PET-OMat-S (machine-learned potential) run on ordered Ba0.5Ca1.5LaN2 (Pm, #6) (remark: doubtful: it includes the strain energy of another functional's geometry) finished: E_form = -0.94 eV/atom
DFT-r2SCAN run on Zn2Rh2MgLi (P1, #1) finished: E_form = -0.36 eV/atom
DFT-PBEsol run on RuV3Zr2 (P6_3/mmc, #194) finished: E_form = -0.26 eV/atom
DFT-HSE06 run on NbTa2HfC4 (R3m, #160) (remark: doubtful: it includes the strain energy of another functional's geometry) finished: E_form = -0.83 eV/atom
DFT-PBEsol run on ordered ZnSnP0.5Sb1.5 (C2, #5) finished: E_form = -0.04 eV/atom
MACE-MPA-0 (machine-learned potential) run on Ba2SiSe3S2 (Cm, #8) finished: E_form = -1.24 eV/atom
DFT-r2SCAN run on Hg3S2Se (P3m1) finished: E_form = -0.23 eV/atom
DFT-r2SCAN run on InPt2Ti2 (P4/mbm, #127) finished: E_form = -0.86 eV/atom
r2SCAN+D3(BJ)+SOC run on CuTiHf (I4mm, #107) (remark: doubtful: it includes the strain energy of another functional's geometry) finished: E_form = -0.12 eV/atom
rVV10 run on Sb3Se4 (R-3m, #166), free-standing 2D crystal, 1-layer finished: E_form = -0.13 eV/atom
MACE-MPA-0 (machine-learned potential) run on modified spinel zinc silicate finished: E_form = -2.08 eV/atom [experiment: Zn2SiO4 (willemite, R-3): formation enthalpy = -1584 kJ/mol, or -2.345 eV/atom (298 K)]
PET-MAD-S 1.6 (machine-learned potential) run on SnCu3 (P6_3/mmc, #194) finished: E_form = 0.03 eV/atom [experiment: SnCu3 (phase not stated): formation enthalpy = -0.0867 eV/atom]
optPBE-vdW run on CrB-type YGe (remark: doubtful: it includes the strain energy of another functional's geometry) finished: E_form = -0.90 eV/atom
PET-MAD-S 1.6 (machine-learned potential) run on AgPdSc2 (P4/mmm, #123) finished: E_form = -0.60 eV/atom
DFT-PBEsol run on Ca3Ba3As2P4 (P-62m, #189) finished: E_form = -1.07 eV/atom
DFT-r2SCAN run on SrCuSb (P63/mmc) finished: E_form = -0.84 eV/atom